| crystal | symmetry | method | result |
|---|---|---|---|
| rhombohedral Ga1 Na3 O12 S3 | R-3 | r2SCAN meta-GGA | hole effective mass mh* in the (001) plane 15 m_e; effective mass of holes in the c direction 39 m_e |
| orthorhombic Au1 Pt2 Zn8 | Immm | r2SCAN meta-GGA | hyperbolic spectral bandwidth Δ(ħω) 0.00 eV; average interband ε₂ between 800 and 2500 nm 46 |
| orthorhombic B2 Se6 Sr1 | Cmc21 | r2SCAN+rVV10 | bandgap pressure coefficient αP -131 meV/GPa; theoretical dE_g/d ln V 3.41 eV; theoretical dE_g^dir/d ln V 3.57 eV; bulk modulus B 26.1 GPa |
| Ca2TeS | P63/mmc | r2SCAN+rVV10 | average Bader charge of Ca 1.49 e; average Bader charge of Te -1.43 e; average Bader charge of S -1.55 e |
| monoclinic C2 K2 O6 Pd1 | C2/m | r2SCAN meta-GGA | hole effective mass along [010] 1.5 m_e; effective mass of holes in the c direction 50 m_e |
| RbCuCl2F | I4/mcm | HSE06 hybrid DFT | largest magnitude of the magnetisation integrated over one Cu-centred atomic sphere 0.74 Bohr magnetons |
| monoclinic Ge4 Ir1 Pt2 | C2/m | r2SCAN meta-GGA | Ge 4p electron count per atom (filled states) 2.6; Ge 4p-band center vs. EF (occupied states) -4.04 eV |
| tetragonal Ga4 Pd1 Ru2 | I4/mmm | r2SCAN meta-GGA | Ru 4d partial density of states at the Fermi level per eV per Ru atom 0.70; Pd 4d partial density of states at the Fermi level per eV per Pd atom 0.22; Ga 4s partial density of states at the Fermi level per eV per Ga atom 0.036; Ga 4p partial density of states at the Fermi level per eV per Ga atom 0.23 |
| trigonal Br6 Ca1 Cs1 Dy1 | P-31c | r2SCAN+rVV10 | hole effective mass mh* in the (001) plane 4.2 m_e; effective mass of holes in the c direction 9.9 m_e |
| triclinic C12H11Cl2HgNOS | P-1 | r2SCAN+rVV10 | mean Bader atomic volume of nitrogen 9.0 Å3; mean Bader atomic volume of hydrogen 6.4 Å3; mean Bader atomic volume of mercury 22.0 Å3; mean Bader atomic volume of carbon 10.7 Å3; mean Bader atomic volume of oxygen 14.4 Å3; mean Bader atomic volume of sulfur 23.9 Å3 |
| SrCaGa2Al2 | P-3m1 | r2SCAN meta-GGA | interband imaginary permittivity ε″ at 0.5 eV 38; interband imaginary permittivity ε″ at 0.75 eV 30; interband imaginary permittivity ε″ at 1 eV 17; interband imaginary permittivity ε″ at 1.25 eV 15; interband imaginary permittivity ε″ at 1.5 eV 26; interband imaginary permittivity ε″ at 2 eV 17 |
| monoclinic Cl6 K2 Li1 Tb1 | P21/c | r2SCAN+rVV10 | CBM effective mass 7.70 m_e |
| trigonal Bi1 In1 Mn1 O6 | P-31c | r2SCAN+U | Bi 6s electron count per atom (filled states) 1.0; barycentre of the filled part of the Bi 6s band referenced to the valence band edge Ev -8.81 eV; Bi 6p electron count per atom (filled states) 1.1; barycentre of the filled part of the Bi 6p band referenced to the valence band edge Ev -4.06 eV; Mn 3d electron count per atom (filled states) 4.8; barycentre of the filled part of the Mn 3d band referenced to the valence band edge Ev -3.74 eV |
| orthorhombic Co1 Fe4 Ir5 | Pmmm | r2SCAN meta-GGA | N(EF) 0.48 per eV per atom |
| tetragonal As1 Cs3 F7 | P4/mbm | r2SCAN shifted to the HSE06 gap | refractive index in the long-wavelength limit 1.57; ε_inf 2.46; index of refraction n for 589 nm light 1.48; double refraction at long wavelengths 0.010; birefringence at 589 nm 0.085; photon energy hν at the 1 per micron onset of direct absorption 1.91 eV |
| cubic Ca1 Fe1 Sc3 | Pm-3m | r2SCAN meta-GGA | CIELAB lightness L* 78; CIE a* 2; b* value -4; CIE 1976 a,b chroma 5 |